Computed values

At the DFT (r2SCAN) level, Na_Pd^{×} in NaPd3O4 (Pm-3n, No. 223) (32-atom cell) shows a mean radial displacement of the defect's first coordination shell (positive outward) of 0.112 Å and a largest atomic shift in the host crystal of 0.112 Å.
At the DFT-LDA level, Cd_Te^{×} in PbCdTe2 (R-3m, No. 166) (28-atom cell) shows a mean radial displacement of the defect's first coordination shell (positive outward) of -0.007 Å and a largest atomic shift in the host crystal of 0.122 Å.
According to DFT (PBEsol), Va_Cu^{×} in CoPt2Cu (Pmmm, No. 47) (32-atom cell) has a mean radial displacement of the defect's first coordination shell (positive outward) of -0.026 Å and a largest atomic shift in the host crystal of 0.039 Å.
According to DFT (r2SCAN), a neutral Li vacancy (site 2 of 2) in Li2CuMoWO8 (P1) (26-atom cell) has a mean radial displacement of the defect's first coordination shell (positive outward) of 0.064 Å and a largest atomic shift in the host crystal of 0.346 Å.
At the DFT (r2SCAN) level, a neutral Ge vacancy in GeSi2O6 (C2) (36-atom cell) shows a mean radial displacement of the defect's first coordination shell (positive outward) of 0.025 Å and a largest atomic shift in the host crystal of 0.178 Å.
At the DFT (PBEsol) level, Va_In^{×} in AgCuIn4 (I422, No. 97) (24-atom cell) shows a mean radial displacement of the defect's first coordination shell (positive outward) of -0.052 Å and a largest atomic shift in the host crystal of 0.312 Å.
At the PBE+D3(BJ) level, Va_S^{×} (site 2 of 2) in In3GaSe2S2 (R3m, No. 160) (32-atom cell) shows a mean radial displacement of the defect's first coordination shell (positive outward) of -0.228 Å and a largest atomic shift in the host crystal of 0.230 Å.
According to DFT (PBE), a neutral N vacancy (next to 3 Ge and 1 Si) in Ge3Si3N8 (R-3m) (28-atom cell) has a mean radial displacement of the defect's first coordination shell (positive outward) of 0.003 Å and a largest atomic shift in the host crystal of 0.030 Å.
At the DFT (PBEsol) level, a neutral Ge-on-Si antisite (site 2 of 4) in GeSi2N4 (Pm) (28-atom cell) shows a mean radial displacement of the defect's first coordination shell (positive outward) of 0.073 Å and a largest atomic shift in the host crystal of 0.081 Å.
At the DFT (PBEsol) level, a neutral Sc-on-Ga antisite (site 1 of 2) in ScGa2Al3N6 (Cm) (36-atom cell) shows a mean radial displacement of the defect's first coordination shell (positive outward) of 0.089 Å and a largest atomic shift in the host crystal of 0.132 Å.
At the DFT (r2SCAN) level, Ge_W^{×} (next to 2 Ge and 8 Si) in NbW2GeSi5 (Cm, No. 8) (27-atom cell) shows a mean radial displacement of the defect's first coordination shell (positive outward) of 0.099 Å and a largest atomic shift in the host crystal of 0.173 Å.
According to DFT (r2SCAN), Va_Te^{×} (site 2 of 5) in Mg2Cd3Te5 (Cm, No. 8) (30-atom cell) has a mean radial displacement of the defect's first coordination shell (positive outward) of -0.287 Å and a largest atomic shift in the host crystal of 1.113 Å.
According to PBE+D3(BJ), Va_Se^{×} (site 2 of 3) in Sn2SSe3 (P3m1, No. 156) (24-atom cell) has a mean radial displacement of the defect's first coordination shell (positive outward) of 0.020 Å and a largest atomic shift in the host crystal of 0.597 Å.
At the DFT (r2SCAN) level, Va_O^{×} in cristobalite-type BPO4 (30-atom cell) shows a mean radial displacement of the defect's first coordination shell (positive outward) of -0.259 Å and a largest atomic shift in the host crystal of 0.513 Å.
At the DFT (PBE) level, Va_Hf^{×} in HfMoC (P3m1, No. 156) (27-atom cell) shows a mean radial displacement of the defect's first coordination shell (positive outward) of 0.121 Å and a largest atomic shift in the host crystal of 0.124 Å.
At the DFT (PBEsol) level, a neutral In-on-Al antisite in InAlSb2 (Pmn21) (32-atom cell) shows a mean radial displacement of the defect's first coordination shell (positive outward) of 0.120 Å and a largest atomic shift in the host crystal of 0.121 Å.